r2SCAN + spin-orbit coupling gives SnAg2BaSe3S (space group #1) a valence-band spin splitting Δv of 0.00 meV, a spin splitting ΔCB of 0.00 meV and a linear spin-splitting coefficient of the conduction band of 0.11 eV Å.
r2SCAN + spin-orbit coupling predicts that Ca2AlF7 (space group Pnma) has a valence-band spin splitting Δv of 0.00 meV, a k-linear spin-splitting coefficient of the valence band of 0.00 eV Å, a spin splitting ΔCB of 0.00 meV and a linear spin-splitting coefficient of the conduction band of 0.00 eV Å.
r2SCAN + spin-orbit coupling gives NbBa3NaS6 (space group #167) a valence-band spin splitting Δv of 0.00 meV, a k-linear spin-splitting coefficient of the valence band of 0.00 eV Å, a spin splitting ΔCB of 0.00 meV and a linear spin-splitting coefficient of the conduction band of 0.00 eV Å.
r2SCAN + spin-orbit coupling predicts that Pt2RbTe3 (space group #166) has a valence-band spin splitting Δv of 0.00 meV, a k-linear spin-splitting coefficient of the valence band of 0.00 eV Å, a spin splitting ΔCB of 0.00 meV and a linear spin-splitting coefficient of the conduction band of 0.00 eV Å.
r2SCAN + spin-orbit coupling predicts that C8H9BrF3NO (space group #1) has a valence-band spin splitting Δv of 0.00 meV and a spin splitting ΔCB of 0.00 meV.
r2SCAN + spin-orbit coupling gives AlYBa2O5 (space group #14) a valence-band spin splitting Δv of 0.00 meV, a k-linear spin-splitting coefficient of the valence band of 0.00 eV Å, a spin splitting ΔCB of 0.00 meV and a linear spin-splitting coefficient of the conduction band of 0.00 eV Å.
r2SCAN + spin-orbit coupling gives lüneburgite (Mg3[BPO4(OH)3]2·6H2O) a valence-band spin splitting Δv of 0.00 meV, a k-linear spin-splitting coefficient of the valence band of 0.00 eV Å, a spin splitting ΔCB of 0.00 meV and a linear spin-splitting coefficient of the conduction band of 0.00 eV Å.
r2SCAN + spin-orbit coupling predicts that Ge2OBr2 (space group #12) has a valence-band spin splitting Δv of 0.00 meV, a k-linear spin-splitting coefficient of the valence band of 0.00 eV Å, a spin splitting ΔCB of 0.00 meV and a linear spin-splitting coefficient of the conduction band of 0.00 eV Å.
r2SCAN + spin-orbit coupling gives C16H12N2OS (space group #2) a valence-band spin splitting Δv of 0.00 meV, a k-linear spin-splitting coefficient of the valence band of 0.00 eV Å, a spin splitting ΔCB of 0.00 meV and a linear spin-splitting coefficient of the conduction band of 0.00 eV Å.
r2SCAN + spin-orbit coupling gives C11H18Cl2N4OPdS (space group #2) a valence-band spin splitting Δv of 0.00 meV, a k-linear spin-splitting coefficient of the valence band of 0.00 eV Å, a spin splitting ΔCB of 0.00 meV and a linear spin-splitting coefficient of the conduction band of 0.00 eV Å.
r2SCAN + spin-orbit coupling predicts that Ni2CsS3 (space group #164) has a valence-band spin splitting Δv of 0.00 meV, a k-linear spin-splitting coefficient of the valence band of 0.00 eV Å, a spin splitting ΔCB of 0.00 meV and a linear spin-splitting coefficient of the conduction band of 0.00 eV Å.
r2SCAN + spin-orbit coupling predicts that Li5InBr8 (space group F-43m) has a valence-band spin splitting Δv of 0.00 meV and a spin splitting ΔCB of 0.00 meV.
r2SCAN + spin-orbit coupling gives LiTlY2Cl8 (space group P2/m) a valence-band spin splitting Δv of 0.00 meV, a k-linear spin-splitting coefficient of the valence band of 0.00 eV Å, a spin splitting ΔCB of 0.00 meV and a linear spin-splitting coefficient of the conduction band of 0.00 eV Å.
r2SCAN + spin-orbit coupling gives TlRb3Te2O8 (space group #164) a valence-band spin splitting Δv of 0.00 meV, a k-linear spin-splitting coefficient of the valence band of 0.00 eV Å, a spin splitting ΔCB of 0.00 meV and a linear spin-splitting coefficient of the conduction band of 0.00 eV Å.
r2SCAN + spin-orbit coupling gives Cr2PtO8 (space group #12) a valence-band spin splitting Δv of 0.00 meV, a k-linear spin-splitting coefficient of the valence band of 0.00 eV Å, a spin splitting ΔCB of 0.00 meV and a linear spin-splitting coefficient of the conduction band of 0.00 eV Å.
r2SCAN + spin-orbit coupling predicts that Na2CuP (space group Cmcm) has a valence-band spin splitting Δv of 0.00 meV, a k-linear spin-splitting coefficient of the valence band of 0.00 eV Å, a spin splitting ΔCB of 0.00 meV and a linear spin-splitting coefficient of the conduction band of 0.00 eV Å.